First-principles data

1. SiHCl2 adsorbed on Co/Si-terminated CoSi(100) precovered with 20.5 Co per nm², 1.17 nm² cell: RPBE//rev-vdW-DF2 (remark: the same calculation in rev-vdW-DF2 missed its lab check on clean surfaces; an adsorbed state may be short-lived) formation energy (against HCl(g), SiH4(g) and H2(g)) -2.54 eV, change in adsorption energy from the clean surface (positive if weaker) -0.53 eV
2. Ru (P63/mmc, No. 194), close-packed step edges (alternating A/B) on the (0001) face, unreconstructed, one layer high: DFT-PBEsol (remark: not checked against measurements; not converged with the slab's thickness or the k-mesh; not resolved from the numerical error) step-step repulsion coefficient A (in an energy per length of A/w² for terraces of width w) 208 meV Å
3. beta-Ga2O3, N–Cl complex (N_{O}–Cl_{O}), in its lowest form at each charge: DFT (r2SCAN) (remark: its two charges lie on unlike sites or axes; not checked against measurements) transition level above valence band (+1/0) 1.09 eV, pressure coefficient of the transition level's height above the valence band (+1/0) 4 meV/GPa, pressure coefficient of the transition level's depth below the conduction band (+1/0) 41 meV/GPa
4. monoclinic HfO2, As-for-Hf substitution, charge -1, no free-carrier scattering, 1e20 defects/cm³, averaged over directions: PBEsol (partly with r2SCAN force constants) + T-matrix and Boltzmann transport (remark: the same calculation in r2SCAN missed its lab check on dopants that give free carriers; the defect's scattering is probably a little low; the host's anharmonic force constants fit less well than usual) lattice thermal conductivity at 200 K 18.8 W/(m K), lattice thermal conductivity at 400 K 8.90 W/(m K), lattice thermal conductivity at 600 K 6.05 W/(m K)
5. Ge(100)-(2×1), with one H on each dimer atom, reaction Ge-H* + SiH3Cl → Ge-SiH3* + HCl, 1.28 nm² cell, gas at 10 Pa: transition-state theory on HSE06-D3(BJ)//r2SCAN+rVV10 (remark: r2SCAN+rVV10 missed its lab check on sticking probabilities; with estimated vibrations) log10 of the rate constant of the reaction from the adsorbed state in s⁻¹ (250 °C) -3.3
6. adsorbed Pt monomer on clean α-Al2O3(0001): r2SCAN+rVV10 (remark: this method missed its lab check on barriers; the program warned about an electronic state) hopping diffusion barrier in the easiest direction 0.543 eV
7. OH-terminated α-cristobalite SiO2(101) with 4.9 OH nm⁻² as single silanols, reaction O-SiH3* + NH2 → O-SiH2* + NH3 (hydrogen abstraction by a radical; following O-H* + SiH3(NiPr2) → O-SiH3* + HNiPr2; the grafted Si is bonded to one O of the surface), 1.63 nm² cell: r2SCAN+rVV10 (remark: not checked against measurements) reaction energy (from the separated reactants to the separated products) -0.72 eV, reaction energy (from the separated reactants to the adsorbed products, before desorption) -1.31 eV, desorption energy of the gaseous product 0.58 eV
8. Cp/Si-terminated CoSi2(111), 1.12 nm² cell: rev-vdW-DF2 (remark: not checked against measurements) mean formation energy per adsorbate (0.9 per nm², against CH4(g) and H2(g)) 5.40 eV, mean formation energy per adsorbate (1.8 per nm², against CH4(g) and H2(g)) 5.47 eV, mean formation energy per adsorbate (2.7 per nm², against CH4(g) and H2(g)) 5.54 eV
9. B20 RuSi, Se-for-Si substitution: DD-RSH-CAM distance from the Se atom to its nearest neighbour, Ru (charge +2) 2.38 Å, displacement of the Se atom from the lattice site (charge +2) 0.02 Å, distance from the Se atom to its nearest neighbour, Ru (charge +1) 2.38 Å, displacement of the Se atom from the lattice site (charge +1) 0.02 Å
10. amorphous-phase InGaZnO4, Zn atom (neighbours O at 1.92, 1.96 and 2.01 Å; H at 1.74 Å; nearest metal In at 3.09 Å; 1.74 Å from the defect) at an O vacancy holding one H (charge +1; as H on metal; the missing O was bonded to 3 In and 1 Zn; nearest metals Zn at 1.9 Å, In at 2.0 Å, In at 2.4 Å, In at 2.4 Å and Ga at 3.5 Å): LAK on r2SCAN geometries (remark: such values missed their lab check; a learned potential made the glass; the sign means little, as η is near 1) quadrupole coupling C_Q of ⁶⁷Zn 20.6 MHz, field-gradient asymmetry η 0.86
11. iPrNH2 adsorbed on bare Cu(111), coverage 1.14 per nm², intact: r2SCAN+rVV10 (remark: this method missed its lab check) adsorption energy (negative if bound) -1.08 eV
12. freestanding (11-20)-oriented film of wurtzite ZnO (P63mc, 3 cation layers thick), bare: r2SCAN+rVV10 (remark: not checked against measurements) surface energy (mean of both faces) 1.4 J/m², energy relative to the bulk wurtzite (P63mc) phase 833.7 meV per cation, magnitude of the difference between its faces' vacuum levels 0.00 eV